We ran r²SCAN on As substituting for V in V [Im-3m] (1 in 32) and found that its lattice parameter a is 2.986 Å, its average of the 8 shortest interatomic distances from the doping site is 2.640 Å and its volumetric strain based on volume per atom is 0.054 %.
When Sn_Si (site 7 of 11) in Si11C3 [Cm] (1 in 33) is calculated with r²SCAN, the lattice parameter a is 6.096 Å, the b-axis lattice constant is 3.520 Å, the cell parameter along the c axis is 21.15 Å, the average of the 4 shortest interatomic distances from the doping site is 2.463 Å and the volumetric strain based on volume per atom is 1.296 %.
We ran r²SCAN on Ni_Ir (next to 12 Ir) in RuIr7 [Fm-3m] (1 in 28) and found that its lattice parameter a is 7.655 Å, its average of the 12 shortest interatomic distances from the doping site is 2.700 Å and its volumetric strain based on volume per atom is -0.670 %.
We ran r²SCAN on Y3RuGa3Ge2 [P31m] and found that its lattice parameter a is 6.970 Å and its cell parameter along the c axis is 4.213 Å.
When Mo_Nb in BiNbO4 (bismuth orthoniobate) [C2/c] (1 in 4) is calculated with r²SCAN, the lattice parameter a is 7.161 Å, the b-axis lattice constant is 11.26 Å, the cell parameter along the c axis is 5.073 Å, the average of the 4 shortest interatomic distances from the doping site is 1.873 Å and the volumetric strain based on volume per atom is 0.027 %.
When Si_N (site 3 of 6) in In2Al2N3Sb [Pm] (1 in 12) is calculated with r²SCAN, the lattice parameter a is 6.566 Å, the b-axis lattice constant is 3.458 Å, the cell parameter along the c axis is 12.36 Å, the average of the 2 shortest interatomic distances from the doping site is 2.362 Å and the volumetric strain based on volume per atom is 5.470 %.
When O substituting for N in InAl2NP2 [I-4m2] (1 in 5) is calculated with r²SCAN, the lattice parameter a is 3.744 Å, the cell parameter along the c axis is 15.36 Å, the average of the 4 shortest interatomic distances from the doping site is 2.133 Å and the volumetric strain based on volume per atom is 0.668 %.
When Se_Cl (site 2 of 2) in Ti2HgCl4 [P-1] (1 in 16) is calculated with rVV10, the lattice parameter a is 3.309 Å, the b-axis lattice constant is 5.913 Å, the cell parameter along the c axis is 9.158 Å, the average of the 3 shortest interatomic distances from the doping site is 2.575 Å and the volumetric strain based on volume per atom is 1.092 %.
We ran r²SCAN on Mn2CoB2 [Cmmm] and found that its lattice parameter a is 2.936 Å, its b-axis lattice constant is 10.56 Å and its cell parameter along the c axis is 2.960 Å.
When Br_O in rhombohedral LaNiO3 (1 in 24) is calculated with r²SCAN, the lattice parameter a is 5.545 Å, the cell parameter along the c axis is 13.29 Å, the average of the 2 shortest interatomic distances from the doping site is 2.230 Å and the volumetric strain based on volume per atom is 4.987 %.
When TaMoC2 [P-6] is calculated with r²SCAN, the lattice parameter a is 5.259 Å and the cell parameter along the c axis is 5.841 Å.
We ran PBEsol on Ti5Te4 [I4/m] and found that its lattice parameter a is 10.08 Å and its cell parameter along the c axis is 3.659 Å. Experiment gives it a = 10.16, c = 3.77 Å (Te4Ti5 type).
When Li_Zn (next to 5 Pd, 1 Ti and 8 Zn) in TiPd2Zn3 [P4mm] (1 in 12) is calculated with PBEsol, the lattice parameter a is 3.159 Å, the cell parameter along the c axis is 8.546 Å, the average of the 14 shortest interatomic distances from the doping site is 2.822 Å and the volumetric strain based on volume per atom is -0.252 %.
We ran r²SCAN on Ba2AgZn3Sb4 [C222] and found that its lattice parameter a is 7.090 Å, its b-axis lattice constant is 7.182 Å and its cell parameter along the c axis is 10.48 Å.
We ran r²SCAN on P substituting for In in delafossite CuInO2 [R-3m] (1 in 7) and found that its lattice parameter a is 3.321 Å, its cell parameter along the c axis is 17.39 Å, its average of the 6 shortest interatomic distances from the doping site is 2.233 Å and its volumetric strain based on volume per atom is 0.911 %.
When Ga_Cd (site 1 of 3) in Cd3Zn3Se2Te4 [P3m1] (1 in 12) is calculated with r²SCAN, the lattice parameter a is 4.365 Å, the cell parameter along the c axis is 21.65 Å, the average of the 4 shortest interatomic distances from the doping site is 2.648 Å and the volumetric strain based on volume per atom is -0.098 %.